Q: What does r2SCAN+D3(BJ) give for Mo2 Nb1 S10 W2 in Cm?
A: The ΔH_f is -1.08 eV/atom.

Task: estimate the PET-MAD-S 1.6 (machine-learned potential) result for Hg1 Mg1 Te2 in C2/c.
Answer: ΔH_f -0.57 eV/atom